DFT results

FeB-type TiSi [Pnma] | TM | volume 14.6 Å³/atom